First-principles data

formula	space group	case	theory	remark	result
ordered Hf₀.₅Zr₀.₅O₂	Pc, #7	(W_Hf + Hᵢ) complex, net spin 1 μB at charge +2 and 2 μB at charge +1, in a metastable form at charge +1	hybrid DFT (HSE06)	the pair isn't bound at some charges; the host also self-traps holes; such values missed their lab check	emission width at 0 K (hole capture at charge +1) 0.54 eV
antiferrodistortive SrTiO₃	-	Re_Ti, net spin 0 μB at charge +3 and 1 μB at charge +2	HISS	depends on the cell's size; may include a distortion of the host itself; such values missed their lab check	emission width at 0 K (electron capture at charge +3) 0.59 eV; emission width at 0 K (hole capture at charge +2) 0.59 eV
wurtzite GaN	-	Taᵢ, net spin 0 μB at charge +5 and 1 μB at charge +4	DD-r2SCAN	the same atoms are lower as another defect; an unsure charge correction; such values missed their lab check	emission width at 0 K (electron capture at charge +5) 0.42 eV
rutile (TiO₂)	-	Mo_Ti, net spin 0 μB at charge +2 and 1 μB at charge +1	DFT (r2SCAN)	depends on the cell's size; the host also self-traps holes; such values missed their lab check	emission width at 0 K (hole capture at charge +1) 0.47 eV
diamond cubic Si	Fd-3m	In on Si's site next to interstitial Ni, net spin 0 μB at charge +1 and 1 μB at charge 0	HISS	a lower electronic state was found; such values missed their lab check	emission width at 0 K (electron capture at charge +1) 0.14 eV
ZB GaAs	-	(As_Ga + Hᵢ) complex, net spin 0 μB at charge +1 and 1 μB at charge 0, in a metastable form at charge +1	DFT (r2SCAN)	one charge is never the lowest (negative U); such values missed their lab check	emission width at 0 K (electron capture at charge +1) 0.12 eV; emission width at 0 K (hole capture at charge 0) 0.11 eV
A-La₂O₃	-	Sn_La, net spin 0 μB at charge +1 and 1 μB at charge 0, in a metastable form at charge +1	hybrid DFT (HSE06)	one charge is never the lowest (negative U); such values missed their lab check	emission width at 0 K (electron capture at charge +1) 0.52 eV
alpha-Al₂O₃	-	(Mg_Al + Hᵢ) complex, net spin 1 μB at charge -1 and 0 μB at charge -2, in a metastable form at charge -1	DD-r2SCAN	one charge is never the lowest (negative U); the pair isn't bound at some charges; such values missed their lab check	emission width at 0 K (hole capture at charge -2) 0.93 eV